First-principles data

We ran r2SCAN+rVV10 on TaMoS₃Se [P3m1] and found that its electronic density of states near the Fermi level (within about 0.4 eV) is 0.341 states/eV per atom.
When Eu₂Mg₄SiGe₃ [Amm2] is calculated with PET-OMat-S (machine-learned potential), the mean atomic volume is 22.5 Å^3/atom.
When oxygen incorporated on the fluorine sublattice (O(F)) (site 3 of 3) in CaVF₅ [C2/c] (1 out of 20) is calculated with HISS, the computed widest band gap in the vicinity of the Fermi level is 5.008 eV, the computed energy separation between the highest filled and lowest empty states is 5.008 eV, the total magnetization of the cell is 7 Bohr magnetons and the maximum atom-resolved spin moment is 1.639 Bohr magnetons.
We ran HISS on the BaPdAs (112̄0) surface [P6̄m2] (10.8 Å slab) and found that its electronic density of states near the Fermi level (within about 0.2 eV) is 0.516 states/eV per atom.
When a neutral tungsten antisite on the platinum site (W(Pt)) in WCoPt [Imm2] (27-atom supercell) is calculated with DFT-r2SCAN, the electronic density of states near the Fermi level (within about 0.4 eV) is 0.807 states/eV per atom.
We ran TPSSh on iridium incorporated on the vanadium sublattice (Ir(V)) in TaVO₅ [Pnma] (1 out of 4) and found that its computed widest band gap in the vicinity of the Fermi level is 1.787 eV and its computed energy separation between the highest filled and lowest empty states is 1.787 eV.
When silver incorporated on the zinc sublattice (Ag(Zn)) (9-fold site) in LaRh₂Zn₅ [Immm] (1 out of 20) is calculated with DFT-HSE06, the ΔE_sub is 0.56 eV.
When a neutral cobalt vacancy (V(Co)) (next to 4 B, 4 Co, 4 Fe and 3 Ni) in Fe₄Co₃NiB₄ [Amm2] (relative to the pure elements, supercell of 36 atoms) is calculated with r2SCAN+rVV10 (remark: doubtful: it includes the strain energy of another functional's geometry), the formation enthalpy is 1.90 eV.
We ran HISS on the BaLaNO (010) surface [Pca2₁] (8.6 Å slab) and found that its computed band gap Eg is 1.49 eV.
We ran SOGGA on the Hf₄C₃N (110) surface [P4/mmm] (4.6 Å slab) and found that its electronic density of states near the Fermi level (within about 0.2 eV) is 0.268 states/eV per atom.
We ran DFT-PBEsol on gallium incorporated on the silicon sublattice (Ga(Si)) in zinc metasilicate [Ibam] (1 out of 12) and found that its ΔE_sub is 5.50 eV.
We ran r2SCAN+D3(BJ)+SOC on a neutral Li interstitial in NaIrS2 [P-3m1] (36-atom cell, from the pure elements) and found that its formation enthalpy is 0.80 eV.